Relaxed structures from a DFT study of these cases:
- a 2-atom Mn cluster on Pt(111)
- a single Mn adatom on Pt(111)
- a 3-atom Mn cluster on Pt(111)
- a 4-atom Mn cluster on Pt(111)
- a 5-atom Mn cluster on Pt(111)
- a 6-atom Mn cluster on Pt(111)

They can include metastable forms and reference structures, such as a clean host or a free molecule. Learned potentials proposed many of the starting structures, and made any amorphous part.

A slab (Mn4Pt64, net moment 9.8 μB), relaxed in r2SCAN+rVV10 with the first 32 atoms held:
68
Lattice="11.1036 0 0 5.5518 9.616 0 0 0 25.3" pbc="T T F"
Pt 1.388 0.801 2
Pt 4.164 0.801 2
Pt 6.94 0.801 2
Pt 9.716 0.801 2
Pt 2.776 3.205 2
Pt 5.552 3.205 2
Pt 8.328 3.205 2
Pt 11.104 3.205 2
Pt 4.164 5.609 2
Pt 6.94 5.609 2
Pt 9.716 5.609 2
Pt 12.492 5.609 2
Pt 5.552 8.013 2
Pt 8.328 8.013 2
Pt 11.104 8.013 2
Pt 13.879 8.013 2
Pt 2.776 1.603 4.266
Pt 5.552 1.603 4.266
Pt 8.328 1.603 4.266
Pt 11.104 1.603 4.266
Pt 4.164 4.007 4.266
Pt 6.94 4.007 4.266
Pt 9.716 4.007 4.266
Pt 12.492 4.007 4.266
Pt 5.552 6.411 4.266
Pt 8.328 6.411 4.266
Pt 11.104 6.411 4.266
Pt 13.879 6.411 4.266
Pt 6.94 8.815 4.266
Pt 9.716 8.815 4.266
Pt 12.492 8.815 4.266
Pt 15.267 8.815 4.266
Pt 2.776 0.005 6.512
Pt 5.554 0.006 6.53
Pt 8.325 0.004 6.547
Pt 11.099 0.003 6.52
Pt 4.163 2.403 6.525
Pt 6.94 2.397 6.546
Pt 12.483 2.401 6.542
Pt 5.552 4.802 6.514
Pt 8.326 4.8 6.517
Pt 11.099 4.791 6.531
Pt 13.874 4.802 6.515
Pt 6.937 7.21 6.506
Pt 9.722 7.209 6.502
Pt 12.492 7.213 6.517
Pt 15.26 7.216 6.512
Pt 9.712 2.4 6.561
Pt 1.399 0.714 8.834
Pt 4.142 0.791 8.828
Pt 2.813 3.239 8.836
Pt 5.499 3.243 8.849
Pt 4.166 5.617 8.805
Pt 6.93 5.627 8.809
Pt 9.708 5.634 8.81
Pt 12.483 5.618 8.807
Pt 5.553 7.977 8.807
Pt 8.335 7.994 8.8
Pt 11.085 7.994 8.814
Pt 6.886 0.765 8.878
Pt 9.757 0.757 8.867
Pt 8.304 3.268 8.865
Pt 11.112 3.253 8.902
Pt 13.874 7.939 8.855
Mn 1.509 2.308 10.763
Mn 6.82 2.444 10.815
Mn 9.667 2.406 10.836
Mn 13.869 9.496 10.818

A slab (Mn4Pt64, net moment 14.6 μB), relaxed in r2SCAN+rVV10 with the first 32 atoms held:
68
Lattice="11.1036 0 0 5.5518 9.616 0 0 0 25.3" pbc="T T F"
Pt 1.388 0.801 2
Pt 4.164 0.801 2
Pt 6.94 0.801 2
Pt 9.716 0.801 2
Pt 2.776 3.205 2
Pt 5.552 3.205 2
Pt 8.328 3.205 2
Pt 11.104 3.205 2
Pt 4.164 5.609 2
Pt 6.94 5.609 2
Pt 9.716 5.609 2
Pt 12.492 5.609 2
Pt 5.552 8.013 2
Pt 8.328 8.013 2
Pt 11.104 8.013 2
Pt 13.879 8.013 2
Pt 2.776 1.603 4.266
Pt 5.552 1.603 4.266
Pt 8.328 1.603 4.266
Pt 11.104 1.603 4.266
Pt 4.164 4.007 4.266
Pt 6.94 4.007 4.266
Pt 9.716 4.007 4.266
Pt 12.492 4.007 4.266
Pt 5.552 6.411 4.266
Pt 8.328 6.411 4.266
Pt 11.104 6.411 4.266
Pt 13.879 6.411 4.266
Pt 6.94 8.815 4.266
Pt 9.716 8.815 4.266
Pt 12.492 8.815 4.266
Pt 15.267 8.815 4.266
Pt 2.775 0 6.508
Pt 4.163 2.41 6.51
Pt 6.937 2.403 6.507
Pt 9.717 2.403 6.507
Pt 12.491 2.41 6.51
Pt 5.535 4.817 6.527
Pt 8.327 4.811 6.507
Pt 11.119 4.818 6.528
Pt 6.934 7.209 6.51
Pt 9.72 7.21 6.51
Pt 11.108 9.613 6.51
Pt 13.878 9.598 6.528
Pt 16.649 9.613 6.51
Pt 13.878 4.818 6.555
Pt 12.499 7.207 6.555
Pt 15.258 7.208 6.554
Pt 1.383 0.803 8.795
Pt 4.163 0.802 8.794
Pt 6.934 0.819 8.806
Pt 9.716 0.82 8.805
Pt 2.773 3.135 8.825
Pt 5.563 3.193 8.806
Pt 8.325 3.205 8.799
Pt 11.087 3.194 8.805
Pt 6.955 5.602 8.805
Pt 9.697 5.602 8.805
Pt 5.612 8.049 8.824
Pt 8.326 8.01 8.795
Pt 11.04 8.047 8.825
Pt 4.208 5.584 8.898
Pt 12.444 5.583 8.901
Pt 13.879 8.066 8.899
Mn 2.78 4.596 10.836
Mn 4.35 7.319 10.836
Mn 12.309 7.325 10.836
Mn 13.88 6.412 12.788

A slab (Mn4Pt64, net moment 0.2 μB), relaxed in r2SCAN+rVV10 with the first 32 atoms held:
68
Lattice="11.1036 0 0 5.5518 9.616 0 0 0 25.3" pbc="T T F"
Pt 1.388 0.801 2
Pt 4.164 0.801 2
Pt 6.94 0.801 2
Pt 9.716 0.801 2
Pt 2.776 3.205 2
Pt 5.552 3.205 2
Pt 8.328 3.205 2
Pt 11.104 3.205 2
Pt 4.164 5.609 2
Pt 6.94 5.609 2
Pt 9.716 5.609 2
Pt 12.492 5.609 2
Pt 5.552 8.013 2
Pt 8.328 8.013 2
Pt 11.104 8.013 2
Pt 13.879 8.013 2
Pt 2.776 1.603 4.266
Pt 5.552 1.603 4.266
Pt 8.328 1.603 4.266
Pt 11.104 1.603 4.266
Pt 4.164 4.007 4.266
Pt 6.94 4.007 4.266
Pt 9.716 4.007 4.266
Pt 12.492 4.007 4.266
Pt 5.552 6.411 4.266
Pt 8.328 6.411 4.266
Pt 11.104 6.411 4.266
Pt 13.879 6.411 4.266
Pt 6.94 8.815 4.266
Pt 9.716 8.815 4.266
Pt 12.492 8.815 4.266
Pt 15.267 8.815 4.266
Pt 2.776 0 6.509
Pt 11.105 0.006 6.511
Pt 4.163 2.41 6.493
Pt 6.948 2.41 6.508
Pt 9.709 2.412 6.52
Pt 12.491 2.411 6.525
Pt 5.541 4.814 6.505
Pt 8.33 4.798 6.519
Pt 13.856 4.817 6.55
Pt 6.946 7.211 6.511
Pt 9.721 7.208 6.525
Pt 12.487 7.188 6.549
Pt 15.264 7.21 6.51
Pt 11.109 9.614 6.493
Pt 13.879 9.605 6.505
Pt 11.11 4.812 6.567
Pt 1.406 0.789 8.815
Pt 4.184 0.814 8.777
Pt 6.952 0.817 8.791
Pt 9.713 0.78 8.793
Pt 11.091 3.145 8.833
Pt 2.849 3.194 8.817
Pt 5.57 3.209 8.791
Pt 4.173 5.622 8.808
Pt 6.919 5.618 8.793
Pt 9.656 5.626 8.83
Pt 5.561 8.019 8.792
Pt 8.326 8.035 8.817
Pt 13.896 8.017 8.808
Pt 11.132 8.085 8.816
Pt 8.298 3.188 8.889
Pt 12.517 5.628 9.018
Mn 12.589 3.62 10.814
Mn 9.757 4.029 10.835
Mn 10.796 6.699 10.813
Mn 11.994 5.339 12.643

A slab (Mn4Pt64, net moment 0.2 μB), relaxed in RPBE with the first 32 atoms held:
68
Lattice="11.2939 0 0 5.6469 9.7808 0 0 0 25.7336" pbc="T T F"
Pt 1.412 0.815 2.034
Pt 4.235 0.815 2.034
Pt 7.059 0.815 2.034
Pt 9.883 0.815 2.034
Pt 2.824 3.26 2.034
Pt 5.647 3.26 2.034
Pt 8.471 3.26 2.034
Pt 11.294 3.26 2.034
Pt 4.235 5.705 2.034
Pt 7.059 5.705 2.034
Pt 9.883 5.705 2.034
Pt 12.706 5.705 2.034
Pt 5.647 8.15 2.034
Pt 8.471 8.15 2.034
Pt 11.294 8.15 2.034
Pt 14.117 8.15 2.034
Pt 2.824 1.631 4.339
Pt 5.647 1.631 4.339
Pt 8.471 1.631 4.339
Pt 11.294 1.631 4.339
Pt 4.235 4.076 4.339
Pt 7.059 4.076 4.339
Pt 9.883 4.076 4.339
Pt 12.706 4.076 4.339
Pt 5.647 6.521 4.339
Pt 8.471 6.521 4.339
Pt 11.294 6.521 4.339
Pt 14.117 6.521 4.339
Pt 7.059 8.966 4.339
Pt 9.883 8.966 4.339
Pt 12.706 8.966 4.339
Pt 15.529 8.966 4.339
Pt 2.819 0 6.625
Pt 5.651 0.006 6.625
Pt 4.222 2.445 6.63
Pt 7.065 2.44 6.64
Pt 2.816 4.88 6.63
Pt 5.645 4.89 6.614
Pt 8.469 4.883 6.626
Pt 11.291 4.888 6.625
Pt 7.052 7.339 6.626
Pt 9.885 7.338 6.613
Pt 12.712 7.337 6.625
Pt 15.527 7.344 6.64
Pt 14.113 9.779 6.642
Pt 9.88 2.447 6.651
Pt 12.695 2.44 6.659
Pt 5.647 9.779 6.651
Pt 1.477 0.76 9.01
Pt 4.24 0.804 8.958
Pt 6.983 0.845 9.014
Pt 9.863 0.804 8.961
Pt 2.865 3.285 9.022
Pt 5.628 3.27 8.952
Pt 8.397 3.31 9.024
Pt 11.278 3.346 9.01
Pt 4.234 5.685 8.953
Pt 7.054 5.704 8.954
Pt 9.865 5.734 8.952
Pt 12.698 5.716 8.958
Pt 5.653 8.064 9.024
Pt 8.486 8.123 8.952
Pt 11.29 8.149 8.957
Pt 14.105 8.072 9.013
Mn 12.692 2.439 10.939
Mn 14.031 9.731 10.937
Mn 9.809 2.481 10.967
Mn 5.641 9.701 10.967

A slab (Mn4Pt64, net moment 0.2 μB), relaxed in PBEsol with the first 32 atoms held:
68
Lattice="11.0829 0 0 5.5415 9.5981 0 0 0 25.2529" pbc="T T F"
Pt 1.386 0.799 1.996
Pt 4.156 0.799 1.996
Pt 6.927 0.799 1.996
Pt 9.698 0.799 1.996
Pt 2.771 3.199 1.996
Pt 5.542 3.199 1.996
Pt 8.312 3.199 1.996
Pt 11.083 3.199 1.996
Pt 4.156 5.599 1.996
Pt 6.927 5.599 1.996
Pt 9.698 5.599 1.996
Pt 12.469 5.599 1.996
Pt 5.542 7.998 1.996
Pt 8.312 7.998 1.996
Pt 11.083 7.998 1.996
Pt 13.853 7.998 1.996
Pt 2.771 1.6 4.258
Pt 5.542 1.6 4.258
Pt 8.312 1.6 4.258
Pt 11.083 1.6 4.258
Pt 4.156 4 4.258
Pt 6.927 4 4.258
Pt 9.698 4 4.258
Pt 12.469 4 4.258
Pt 5.542 6.399 4.258
Pt 8.312 6.399 4.258
Pt 11.083 6.399 4.258
Pt 13.853 6.399 4.258
Pt 6.927 8.799 4.258
Pt 9.698 8.799 4.258
Pt 12.469 8.799 4.258
Pt 15.239 8.799 4.258
Pt 5.545 0.006 6.506
Pt 4.144 2.4 6.512
Pt 6.929 2.396 6.52
Pt 9.694 2.409 6.516
Pt 12.462 2.396 6.533
Pt 2.764 4.789 6.512
Pt 5.538 4.797 6.497
Pt 8.309 4.795 6.507
Pt 11.08 4.803 6.502
Pt 6.921 7.198 6.507
Pt 9.701 7.201 6.493
Pt 12.474 7.2 6.506
Pt 15.236 7.203 6.52
Pt 5.547 9.591 6.516
Pt 8.314 9.594 6.502
Pt 13.845 9.594 6.515
Pt 9.692 0.797 8.749
Pt 1.451 0.741 8.82
Pt 4.163 0.788 8.792
Pt 6.862 0.825 8.843
Pt 5.521 3.206 8.788
Pt 8.242 3.245 8.848
Pt 11.065 3.287 8.82
Pt 4.151 5.579 8.788
Pt 6.919 5.595 8.789
Pt 9.68 5.626 8.784
Pt 12.461 5.612 8.792
Pt 5.545 7.915 8.848
Pt 13.842 7.93 8.843
Pt 8.327 7.971 8.784
Pt 11.079 7.997 8.786
Pt 2.803 3.218 8.854
Mn 9.64 2.405 10.736
Mn 12.398 2.359 10.706
Mn 5.517 9.547 10.736
Mn 13.847 9.595 10.708

A slab (Mn4Pt64, net moment 10.6 μB), relaxed in RPBE with the first 32 atoms held:
68
Lattice="11.2939 0 0 5.6469 9.7808 0 0 0 25.7336" pbc="T T F"
Pt 1.412 0.815 2.034
Pt 4.235 0.815 2.034
Pt 7.059 0.815 2.034
Pt 9.883 0.815 2.034
Pt 2.824 3.26 2.034
Pt 5.647 3.26 2.034
Pt 8.471 3.26 2.034
Pt 11.294 3.26 2.034
Pt 4.235 5.705 2.034
Pt 7.059 5.705 2.034
Pt 9.883 5.705 2.034
Pt 12.706 5.705 2.034
Pt 5.647 8.15 2.034
Pt 8.471 8.15 2.034
Pt 11.294 8.15 2.034
Pt 14.117 8.15 2.034
Pt 2.824 1.631 4.339
Pt 5.647 1.631 4.339
Pt 8.471 1.631 4.339
Pt 11.294 1.631 4.339
Pt 4.235 4.076 4.339
Pt 7.059 4.076 4.339
Pt 9.883 4.076 4.339
Pt 12.706 4.076 4.339
Pt 5.647 6.521 4.339
Pt 8.471 6.521 4.339
Pt 11.294 6.521 4.339
Pt 14.117 6.521 4.339
Pt 7.059 8.966 4.339
Pt 9.883 8.966 4.339
Pt 12.706 8.966 4.339
Pt 15.529 8.966 4.339
Pt 2.824 0.001 6.616
Pt 7.056 2.444 6.612
Pt 9.886 2.444 6.612
Pt 1.416 2.453 6.623
Pt 4.232 2.453 6.623
Pt 5.634 4.899 6.634
Pt 8.471 4.895 6.612
Pt 11.308 4.899 6.634
Pt 7.052 7.336 6.623
Pt 9.89 7.336 6.623
Pt 5.644 9.776 6.623
Pt 11.298 9.776 6.623
Pt 14.118 9.766 6.634
Pt 14.118 4.898 6.662
Pt 12.712 7.333 6.662
Pt 15.524 7.333 6.662
Pt 1.412 0.817 8.945
Pt 4.237 0.817 8.944
Pt 7.054 0.841 8.949
Pt 9.889 0.84 8.95
Pt 5.666 3.245 8.95
Pt 11.277 3.244 8.949
Pt 8.471 3.262 8.941
Pt 7.084 5.7 8.949
Pt 9.859 5.7 8.949
Pt 8.471 8.152 8.944
Pt 2.825 3.185 8.999
Pt 4.296 5.673 9.031
Pt 12.647 5.672 9.03
Pt 5.715 8.19 8.998
Pt 11.228 8.191 8.998
Pt 14.118 8.221 9.031
Mn 2.825 4.739 10.97
Mn 4.368 7.415 10.969
Mn 12.572 7.411 10.968
Mn 14.117 6.527 12.886

A slab (Mn4Pt64, net moment 9.6 μB), relaxed in PBEsol with the first 32 atoms held:
68
Lattice="11.0829 0 0 5.5415 9.5981 0 0 0 25.2529" pbc="T T F"
Pt 1.386 0.799 1.996
Pt 4.156 0.799 1.996
Pt 6.927 0.799 1.996
Pt 9.698 0.799 1.996
Pt 2.771 3.199 1.996
Pt 5.542 3.199 1.996
Pt 8.312 3.199 1.996
Pt 11.083 3.199 1.996
Pt 4.156 5.599 1.996
Pt 6.927 5.599 1.996
Pt 9.698 5.599 1.996
Pt 12.469 5.599 1.996
Pt 5.542 7.998 1.996
Pt 8.312 7.998 1.996
Pt 11.083 7.998 1.996
Pt 13.853 7.998 1.996
Pt 2.771 1.6 4.258
Pt 5.542 1.6 4.258
Pt 8.312 1.6 4.258
Pt 11.083 1.6 4.258
Pt 4.156 4 4.258
Pt 6.927 4 4.258
Pt 9.698 4 4.258
Pt 12.469 4 4.258
Pt 5.542 6.399 4.258
Pt 8.312 6.399 4.258
Pt 11.083 6.399 4.258
Pt 13.853 6.399 4.258
Pt 6.927 8.799 4.258
Pt 9.698 8.799 4.258
Pt 12.469 8.799 4.258
Pt 15.239 8.799 4.258
Pt 2.771 0.001 6.498
Pt 1.389 2.404 6.504
Pt 4.153 2.404 6.504
Pt 6.925 2.399 6.492
Pt 9.701 2.399 6.492
Pt 2.771 4.801 6.531
Pt 5.536 4.803 6.507
Pt 8.313 4.803 6.492
Pt 11.089 4.803 6.507
Pt 4.156 7.199 6.531
Pt 6.922 7.2 6.504
Pt 9.703 7.2 6.504
Pt 12.47 7.199 6.531
Pt 5.54 9.594 6.504
Pt 11.085 9.594 6.504
Pt 13.854 9.592 6.507
Pt 1.387 0.801 8.781
Pt 4.156 0.801 8.781
Pt 6.92 0.826 8.782
Pt 9.706 0.826 8.782
Pt 2.771 3.125 8.832
Pt 5.56 3.182 8.782
Pt 8.313 3.201 8.773
Pt 11.066 3.182 8.782
Pt 4.219 5.564 8.827
Pt 6.952 5.594 8.782
Pt 9.673 5.594 8.782
Pt 12.406 5.564 8.827
Pt 5.608 8.038 8.832
Pt 8.313 8 8.781
Pt 11.018 8.037 8.832
Pt 13.854 8.072 8.827
Mn 2.771 4.699 10.718
Mn 4.245 7.253 10.716
Mn 12.382 7.251 10.717
Mn 13.856 6.406 12.459

A slab (Mn5Pt64, net moment 8.2 μB), relaxed in r2SCAN+rVV10 with the first 32 atoms held:
69
Lattice="11.1036 0 0 5.5518 9.616 0 0 0 25.3" pbc="T T F"
Pt 1.388 0.801 2
Pt 4.164 0.801 2
Pt 6.94 0.801 2
Pt 9.716 0.801 2
Pt 2.776 3.205 2
Pt 5.552 3.205 2
Pt 8.328 3.205 2
Pt 11.104 3.205 2
Pt 4.164 5.609 2
Pt 6.94 5.609 2
Pt 9.716 5.609 2
Pt 12.492 5.609 2
Pt 5.552 8.013 2
Pt 8.328 8.013 2
Pt 11.104 8.013 2
Pt 13.879 8.013 2
Pt 2.776 1.603 4.266
Pt 5.552 1.603 4.266
Pt 8.328 1.603 4.266
Pt 11.104 1.603 4.266
Pt 4.164 4.007 4.266
Pt 6.94 4.007 4.266
Pt 9.716 4.007 4.266
Pt 12.492 4.007 4.266
Pt 5.552 6.411 4.266
Pt 8.328 6.411 4.266
Pt 11.104 6.411 4.266
Pt 13.879 6.411 4.266
Pt 6.94 8.815 4.266
Pt 9.716 8.815 4.266
Pt 12.492 8.815 4.266
Pt 15.267 8.815 4.266
Pt 2.767 0.003 6.524
Pt 5.552 0.003 6.507
Pt 8.335 0 6.525
Pt 11.103 0.004 6.548
Pt 4.156 2.405 6.522
Pt 6.943 2.41 6.52
Pt 9.713 2.401 6.544
Pt 5.544 4.806 6.519
Pt 8.334 4.804 6.524
Pt 11.103 4.815 6.533
Pt 13.873 4.803 6.544
Pt 4.163 7.207 6.527
Pt 6.937 7.213 6.515
Pt 9.714 7.21 6.519
Pt 12.495 7.215 6.517
Pt 12.488 2.403 6.557
Pt 4.187 0.78 8.815
Pt 6.919 0.797 8.816
Pt 5.553 3.19 8.819
Pt 11.08 3.224 8.838
Pt 6.932 5.6 8.811
Pt 5.556 7.94 8.842
Pt 8.334 8.005 8.816
Pt 11.093 8.031 8.815
Pt 13.87 8.016 8.828
Pt 1.435 0.751 8.89
Pt 9.66 0.765 8.878
Pt 2.832 3.171 8.884
Pt 8.258 3.234 8.871
Pt 4.206 5.616 8.863
Pt 9.649 5.652 8.864
Pt 12.49 5.676 8.851
Mn 9.587 2.408 10.838
Mn 2.813 4.857 10.816
Mn 11.034 4.94 10.83
Mn 5.524 9.453 10.815
Mn 1.369 2.364 10.856

A slab (Mn5Pt64, net moment 2.7 μB), relaxed in r2SCAN+rVV10 with the first 32 atoms held:
69
Lattice="11.1036 0 0 5.5518 9.616 0 0 0 25.3" pbc="T T F"
Pt 1.388 0.801 2
Pt 4.164 0.801 2
Pt 6.94 0.801 2
Pt 9.716 0.801 2
Pt 2.776 3.205 2
Pt 5.552 3.205 2
Pt 8.328 3.205 2
Pt 11.104 3.205 2
Pt 4.164 5.609 2
Pt 6.94 5.609 2
Pt 9.716 5.609 2
Pt 12.492 5.609 2
Pt 5.552 8.013 2
Pt 8.328 8.013 2
Pt 11.104 8.013 2
Pt 13.879 8.013 2
Pt 2.776 1.603 4.266
Pt 5.552 1.603 4.266
Pt 8.328 1.603 4.266
Pt 11.104 1.603 4.266
Pt 4.164 4.007 4.266
Pt 6.94 4.007 4.266
Pt 9.716 4.007 4.266
Pt 12.492 4.007 4.266
Pt 5.552 6.411 4.266
Pt 8.328 6.411 4.266
Pt 11.104 6.411 4.266
Pt 13.879 6.411 4.266
Pt 6.94 8.815 4.266
Pt 9.716 8.815 4.266
Pt 12.492 8.815 4.266
Pt 15.267 8.815 4.266
Pt 8.328 0.003 6.529
Pt 11.099 0.012 6.538
Pt 1.388 2.403 6.54
Pt 4.158 2.406 6.51
Pt 6.947 2.402 6.528
Pt 5.551 4.807 6.51
Pt 8.336 4.798 6.538
Pt 13.869 4.803 6.532
Pt 6.937 7.21 6.511
Pt 9.717 7.203 6.527
Pt 12.486 7.211 6.53
Pt 15.261 7.215 6.52
Pt 8.317 9.613 6.509
Pt 11.103 9.61 6.501
Pt 9.71 2.403 6.562
Pt 11.1 4.811 6.555
Pt 4.158 0.792 8.794
Pt 6.875 0.777 8.837
Pt 5.533 3.205 8.809
Pt 4.184 5.615 8.816
Pt 6.907 5.623 8.814
Pt 5.555 7.996 8.817
Pt 8.313 8.019 8.809
Pt 13.881 8.013 8.827
Pt 9.713 0.743 8.891
Pt 1.434 0.766 8.879
Pt 2.836 3.184 8.876
Pt 8.258 3.228 8.905
Pt 11.134 3.202 8.857
Pt 9.65 5.636 8.899
Pt 12.553 5.641 8.872
Pt 11.084 8.046 8.861
Mn 8.193 1.496 10.82
Mn 11.12 6.465 10.823
Mn 11.164 1.497 10.855
Mn 9.685 3.968 10.876
Mn 12.633 4.013 10.855

A slab (Mn5Pt64, net moment 5.8 μB), relaxed in r2SCAN+rVV10 with the first 32 atoms held:
69
Lattice="11.1036 0 0 5.5518 9.616 0 0 0 25.3" pbc="T T F"
Pt 1.388 0.801 2
Pt 4.164 0.801 2
Pt 6.94 0.801 2
Pt 9.716 0.801 2
Pt 2.776 3.205 2
Pt 5.552 3.205 2
Pt 8.328 3.205 2
Pt 11.104 3.205 2
Pt 4.164 5.609 2
Pt 6.94 5.609 2
Pt 9.716 5.609 2
Pt 12.492 5.609 2
Pt 5.552 8.013 2
Pt 8.328 8.013 2
Pt 11.104 8.013 2
Pt 13.879 8.013 2
Pt 2.776 1.603 4.266
Pt 5.552 1.603 4.266
Pt 8.328 1.603 4.266
Pt 11.104 1.603 4.266
Pt 4.164 4.007 4.266
Pt 6.94 4.007 4.266
Pt 9.716 4.007 4.266
Pt 12.492 4.007 4.266
Pt 5.552 6.411 4.266
Pt 8.328 6.411 4.266
Pt 11.104 6.411 4.266
Pt 13.879 6.411 4.266
Pt 6.94 8.815 4.266
Pt 9.716 8.815 4.266
Pt 12.492 8.815 4.266
Pt 15.267 8.815 4.266
Pt 2.78 0.004 6.536
Pt 5.552 0.001 6.543
Pt 8.315 0.003 6.529
Pt 1.391 2.403 6.512
Pt 4.167 2.408 6.519
Pt 6.936 2.393 6.529
Pt 9.714 2.404 6.511
Pt 2.786 4.814 6.511
Pt 5.564 4.814 6.524
Pt 8.316 4.814 6.522
Pt 11.103 4.812 6.512
Pt 4.175 7.221 6.524
Pt 6.944 7.215 6.55
Pt 9.72 7.214 6.536
Pt 12.496 7.214 6.519
Pt 5.55 9.604 6.522
Pt 1.321 0.85 8.821
Pt 9.704 0.803 8.808
Pt 4.181 0.883 8.846
Pt 2.773 3.233 8.814
Pt 5.559 3.233 8.818
Pt 8.322 3.196 8.808
Pt 11.103 3.206 8.803
Pt 9.723 5.529 8.821
Pt 4.169 5.613 8.816
Pt 12.513 5.594 8.814
Pt 8.352 8.028 8.838
Pt 11.182 7.989 8.846
Pt 13.906 8.007 8.818
Pt 6.978 0.825 8.905
Pt 6.937 5.577 8.892
Pt 5.521 8.029 8.891
Mn 2.682 0.229 10.795
Mn 9.866 7.018 10.795
Mn 6.979 7.236 10.865
Mn 11.071 9.598 10.859
Mn 9.012 8.41 12.766

A slab (Mn5Pt64, net moment 5.6 μB), relaxed in r2SCAN+rVV10 with the first 32 atoms held:
69
Lattice="11.1036 0 0 5.5518 9.616 0 0 0 25.3" pbc="T T F"
Pt 1.388 0.801 2
Pt 4.164 0.801 2
Pt 6.94 0.801 2
Pt 9.716 0.801 2
Pt 2.776 3.205 2
Pt 5.552 3.205 2
Pt 8.328 3.205 2
Pt 11.104 3.205 2
Pt 4.164 5.609 2
Pt 6.94 5.609 2
Pt 9.716 5.609 2
Pt 12.492 5.609 2
Pt 5.552 8.013 2
Pt 8.328 8.013 2
Pt 11.104 8.013 2
Pt 13.879 8.013 2
Pt 2.776 1.603 4.266
Pt 5.552 1.603 4.266
Pt 8.328 1.603 4.266
Pt 11.104 1.603 4.266
Pt 4.164 4.007 4.266
Pt 6.94 4.007 4.266
Pt 9.716 4.007 4.266
Pt 12.492 4.007 4.266
Pt 5.552 6.411 4.266
Pt 8.328 6.411 4.266
Pt 11.104 6.411 4.266
Pt 13.879 6.411 4.266
Pt 6.94 8.815 4.266
Pt 9.716 8.815 4.266
Pt 12.492 8.815 4.266
Pt 15.267 8.815 4.266
Pt 0.002 0.004 6.519
Pt 2.777 0.004 6.519
Pt 5.556 0.004 6.533
Pt 8.325 0.003 6.533
Pt 4.149 2.409 6.52
Pt 6.941 2.385 6.518
Pt 9.733 2.409 6.52
Pt 12.493 2.42 6.547
Pt 5.551 4.802 6.499
Pt 8.33 4.801 6.498
Pt 11.109 4.811 6.544
Pt 13.876 4.811 6.544
Pt 6.941 7.215 6.51
Pt 9.723 7.211 6.527
Pt 12.492 7.223 6.548
Pt 15.262 7.211 6.527
Pt 1.389 0.799 8.82
Pt 4.154 0.822 8.813
Pt 9.727 0.822 8.814
Pt 5.558 3.195 8.798
Pt 8.322 3.194 8.798
Pt 4.228 5.581 8.829
Pt 6.94 5.594 8.787
Pt 9.653 5.58 8.827
Pt 5.578 8.021 8.814
Pt 8.304 8.02 8.814
Pt 6.941 0.83 8.91
Pt 2.796 3.184 8.901
Pt 11.085 3.183 8.9
Pt 12.492 5.631 8.86
Pt 11.044 8.059 8.864
Pt 13.942 8.058 8.866
Mn 10.856 6.433 10.817
Mn 14.122 6.43 10.818
Mn 12.49 4.042 10.884
Mn 12.491 8.762 10.876
Mn 12.488 6.386 12.792

A slab (Mn5Pt64, net moment 5.2 μB), relaxed in RPBE with the first 32 atoms held:
69
Lattice="11.2939 0 0 5.6469 9.7808 0 0 0 25.7336" pbc="T T F"
Pt 1.412 0.815 2.034
Pt 4.235 0.815 2.034
Pt 7.059 0.815 2.034
Pt 9.883 0.815 2.034
Pt 2.824 3.26 2.034
Pt 5.647 3.26 2.034
Pt 8.471 3.26 2.034
Pt 11.294 3.26 2.034
Pt 4.235 5.705 2.034
Pt 7.059 5.705 2.034
Pt 9.883 5.705 2.034
Pt 12.706 5.705 2.034
Pt 5.647 8.15 2.034
Pt 8.471 8.15 2.034
Pt 11.294 8.15 2.034
Pt 14.117 8.15 2.034
Pt 2.824 1.631 4.339
Pt 5.647 1.631 4.339
Pt 8.471 1.631 4.339
Pt 11.294 1.631 4.339
Pt 4.235 4.076 4.339
Pt 7.059 4.076 4.339
Pt 9.883 4.076 4.339
Pt 12.706 4.076 4.339
Pt 5.647 6.521 4.339
Pt 8.471 6.521 4.339
Pt 11.294 6.521 4.339
Pt 14.117 6.521 4.339
Pt 7.059 8.966 4.339
Pt 9.883 8.966 4.339
Pt 12.706 8.966 4.339
Pt 15.529 8.966 4.339
Pt 5.648 0.002 6.607
Pt 8.48 0.001 6.635
Pt 4.227 2.446 6.63
Pt 9.876 2.441 6.648
Pt 7.063 2.454 6.629
Pt 5.633 4.891 6.632
Pt 8.473 4.886 6.639
Pt 11.292 4.902 6.636
Pt 4.234 7.327 6.644
Pt 7.049 7.336 6.627
Pt 9.876 7.329 6.628
Pt 12.709 7.338 6.625
Pt 8.46 9.779 6.631
Pt 11.29 0 6.66
Pt 1.411 2.44 6.655
Pt 14.109 4.886 6.657
Pt 11.276 3.282 8.946
Pt 1.471 0.752 9.029
Pt 4.265 0.786 8.953
Pt 7.032 0.811 8.956
Pt 9.815 0.782 9.036
Pt 2.889 3.207 9.03
Pt 5.652 3.245 8.965
Pt 8.398 3.288 9.035
Pt 4.265 5.707 9.036
Pt 7.043 5.694 8.961
Pt 9.81 5.748 9.027
Pt 12.692 5.789 9.003
Pt 5.645 8.074 9.009
Pt 8.474 8.133 8.963
Pt 11.277 8.172 8.955
Pt 14.104 8.157 8.971
Mn 12.646 2.405 10.985
Mn 9.832 2.493 10.985
Mn 14.075 4.884 10.957
Mn 11.231 4.964 10.979
Mn 5.642 9.671 10.966
